| crystal | space group | method | remark | ΔEf [eV per atom] | measured |
|---|---|---|---|---|---|
| Sc5Ag4Cd | P4/mmm | PBEsol | - | -0.31 | - |
| W3MoS6Se2 | P3m1 | PBEsol | doubtful: it includes the strain energy of another functional's geometry | -0.88 | - |
| FeRh5Ni2 | I4/mmm | r2SCAN | - | -0.02 | - |
| NbOBr3 | Aem2 | r2SCAN+D3(BJ) | - | -1.68 | NbOBr3 (phase not stated): formation enthalpy = -179.3 kcal/mol (298 K) |
| FeNiAg2 | P4mm | r2SCAN | doubtful: it includes the strain energy of another functional's geometry | 0.18 | - |
| Lu2NBi | P4/nmm | r2SCAN | - | -1.45 | - |
| Sr4Sn3O10 | I4/mmm | TPSS | doubtful: it includes the strain energy of another functional's geometry | -2.40 | - |
| Ni2CoPb | F-43m | RPA@PBEsol | doubtful: it includes the strain energy of another functional's geometry | 0.27 | - |
| C4N5S3 | P-1 | r2SCAN+D3(BJ) | - | 0.30 | - |
| Mg5Ag6Ga | Immm | HSE06 | - | -0.20 | - |
| Sn2PTeSe3 | C2 | PBEsol | - | -0.15 | - |
| Ti2NbHfSi4 | Pmmm | MACE-MPA-0 (machine-learned potential) | - | -0.46 | - |
| Cr2C | Pnnm | r2SCAN | - | 0.07 | - |
| Ti4RuPt | P4/mmm | MACE-MPA-0 (machine-learned potential) | - | -0.63 | - |
| TiNbSnS6 | P-31c | r2SCAN+D3(BJ) | - | -1.06 | - |
| Hf2Pt2GaBi | P-4m2 | vdW-DF3-opt1 | - | -0.78 | - |